Computed values

With r2SCAN, we obtain for tetragonal NiIr in P4/mmm an interband part of Im ε(ω) at a photon energy of 3 eV of 15 and an interband part of Im ε(ω) at a photon energy of 5 eV of 5.0.

Calculations on C14H15BrO3 in P21 with r2SCAN+rVV10 yield a principal EFG component Vzz at the Br site of 68.5 ×10²¹ V/m², an EFG asymmetry parameter η at the Br site of 0.02, a size of the Br NMR quadrupolar coupling CQ of 512 MHz and a highest ν_NQR(Br) of 256 MHz.

With r2SCAN, we obtain for tetragonal Hf3TaRh2 in P4/mmm a worst-axis resistivity scaling figure of merit ρ0 × λ of 42.6 ×10⁻¹⁶ Ω m².

With r2SCAN, we obtain for orthorhombic HfZr5Ru6 in Immm an elastic tensor component C11 of 311 GPa, an elastic tensor component C12 of 107 GPa, an elastic tensor component C13 of 167 GPa, an elastic tensor component C22 of 368 GPa, an elastic tensor component C23 of 107 GPa and an elastic tensor component C33 of 309 GPa.